crystal & symmetry & case & method & remark & result \\
\hline
SnBiSbTe$_4$ & R3m & 2D form, 1 layer & rev-vdW-DF2 & - & theoretical energy band gap 0.69 eV \\
sulvanite Cu3NbS4 & P-43m & neutral Nb vacancy, 32-atom cell, from the pure elements & optB88-vdW & - & defect formation enthalpy ΔH$_f$ 5.95 eV \\
Sr$_2$PtAgAs$_2$ & P$\bar{6}$m2 & neutral Pt monovacancy, 24-atom cell & LAK & doubtful: the average over energy may be far from the value at the Fermi level itself, and can even change the other way & electronic DOS in a window of about ±0.4 eV centered on the Fermi energy 0.246 states/eV per atom \\
Sn$_2$GeSiO$_8$ & Pmmm & neutral Ge antisite on the Sn site (site 2 of 2), 24-atom cell, from the pure elements & SCAN & doubtful: it includes the strain energy of another functional's geometry & defect formation enthalpy ΔH$_f$ 0.84 eV \\
HfB2 & - & (11-20) film, about 8 Å thick, with Lu for the outermost Hf & rev-vdW-DF2 & - & work function φ 3.45 eV \\
(11$\bar{2}$0) ordered Si$_{0.5}$Ge$_{0.25}$Sn$_{0.25}$ surface & P3m1 & 10.3 Å film, hydrogen-capped & DFT-PBE & - & theoretical energy band gap 1.07 eV \\
ZrSSe & Cm & 2D form, 1 layer & r²SCANh & doubtful & ionisation energy 6.68 eV \\
Sn$_2$CSi & P3m1 & - & DFT-PBE & - & ΔH$_f$ 0.68 eV per atom \\
(010) RbAgHfTe$_3$ surface & P2$_1$/m & 4.2 Å film & HSEsol & - & ionisation energy 5.76 eV \\
SnSiC2 & P3m1 & neutral Si vacancy, 36-atom cell, from the pure elements & revTPSS & doubtful: it includes the strain energy of another functional's geometry & defect formation enthalpy ΔH$_f$ 7.04 eV \\
Pd2Ni3 & C2/m & - & MACE-MPA-0 (machine-learned potential) & - & ΔH$_f$ 0.04 eV per atom \\
SnSi$_3$H & - & 2D form, with Cl for the outermost H & DFT-PBEsol & - & ⟨d$_{NN}$⟩ 2.299 Å; thickness excluding van der Waals radii 15.59 Å; separation between a replacement atom and the closest atom in the rest of the thin film 2.063 Å \\
Sb$_5$As$_3$ & R3m & - & DFT-PBE & - & ρ 6.079 g/cc; ⟨d$_{NN}$⟩ 2.783 Å; lattice parameter a 8.340 Å; c-axis length 11.34 Å; average bond length from Sb to its 3 closest atoms 2.827 Å; average bond length from As to its 3 closest atoms 2.767 Å \\
Zn2As3I & C2/c & - & DFT-PBE & - & atomic volume 24.3 Å3/atom \\
FePS$_3$ & - & 2D form & DFT-PBEsol & - & work function φ 4.93 eV \\
HfTiSbP & P6$_3$mc & C atom occupying a P lattice site, 1 in 8 & r²SCAN+D3(BJ)-ATM+SOC & - & electronic DOS in a window of about ±0.4 eV centered on the Fermi energy 0.373 states/eV per atom \\
PbS & - & 2D form & RPBE & - & theoretical energy band gap 1.45 eV \\
NbMoSe$_3$Te & P3m1 & neutral Mo antisite on the Nb site, 24-atom cell & rev-vdW-DF2 & - & electronic DOS in a window of about ±0.4 eV centered on the Fermi energy 0.408 states/eV per atom \\
TiWSi$_4$ & F222 & neutral W monovacancy, 36-atom cell, from the pure elements & optB86b-vdW & doubtful: it includes the strain energy of another functional's geometry & defect formation enthalpy ΔH$_f$ 2.41 eV \\
BaSrZr2O6 & P4/mmm & - & DFT-PBE & - & ρ 5.642 g/cc; ⟨d$_{NN}$⟩ 2.272 Å; average bond length from Ba to its 12 closest atoms 2.980 Å; average bond length from Sr to its 12 closest atoms 2.959 Å \\
ordered MoS$_{1.5}$Se$_{0.5}$ & P$\bar{3}$m1 & Bi atom occupying a Se lattice site, 1 in 6 & DFT (LDA) & doubtful & net magnetic moment of the simulation cell (spin only) 0.458 μB; max. atomic spin moment m$_s$ 0.067 μB \\
(100) ordered Si$_{0.5}$Ge$_{0.5}$ surface & I$\bar{4}$m2 & 7.8 Å film, hydrogen-capped & PW91 & - & ionisation energy 4.57 eV \\
In5AlP4As2 & P3m1 & - & DFT (r2SCAN) & - & theoretical widest gap in the density of states around E$_F$ 0.913 eV; theoretical occupied-unoccupied gap 0.913 eV \\
TiCrBr$_6$ & - & 2D form & DFT-PBEsol & - & total magnetic moment per atom 0.50 μB per atom \\